compound; symmetry; theory; result
Ni2Pt; #12; r2SCAN; "nearest neighbours (Ni–Ni) 2.51 Å; nearest neighbours (Ni–Pt) 2.53 Å"
Sc6FeZn5; #71; r2SCAN; volume 18 Å³ per atom
KCe2Br6; C2/m; r2SCAN+U; hole mass (at 6° from a) 43 m_e
Pt6AgIn8; #148; r2SCAN; "reflectance (450 nm) 54 %; reflectance (550 nm) 57 %; reflectance (633 nm) 58 %; reflectance (650 nm) 57 %"